Calculated properties

We ran optB88-vdW//rev-vdW-DF2 on O2* dissociation to 2 O* on Ru(0001) pre-covered with 5.9 O atoms/nm² (supercell area of 1.02 nm²) (remark: the same calculation in rev-vdW-DF2 missed its lab check on clean surfaces' barriers; no saddle, as the path falls straight to the products; the top lies below the separated reactants or products) and found that its proposed-path barrier height above the adsorbed initial state is -0.04 eV and its maximum energy along the proposed path relative to the separately adsorbed products is 2.74 eV.
When the MoBr(a) → Mo(a) + Br(a) dissociation step on the Mo(321) facet is calculated with rev-vdW-DF2 (remark: this method missed its lab check; no saddle, as the path falls straight to the products), the proposed-path barrier height above the adsorbed initial state is 0.08 eV.
We ran rev-vdW-DF2 on RhCl(PF3)2* dissociation into RhCl(PF3)* and PF3* on Cl-precovered Rh(111) (2.5 Cl/nm²) (supercell area of 1.57 nm²) (remark: this method missed its lab check on clean surfaces' barriers; it may split as it lands; no saddle, as the path falls straight to the products) and found that its proposed-path barrier height above the adsorbed initial state is 0.01 eV.
When the reaction AlHCl* → AlCl* + H* on Al-terminated γ-TiAl(110) is calculated with RPBE//rev-vdW-DF2 (remark: no saddle was found on the path), the proposed-path barrier height above the adsorbed initial state is 0.15 eV.